DFT results

HCO adsorbed on the Rh(100) surface | rev-vdW-DF2 | shortest adsorbate-to-substrate C–Rh bond distance: 2.04 Å | shortest adsorbate-to-substrate O–Rh bond distance: 2.13 Å | C–H bond distance in the adsorbate: 1.11 Å | C–O bond distance in the adsorbate: 1.35 Å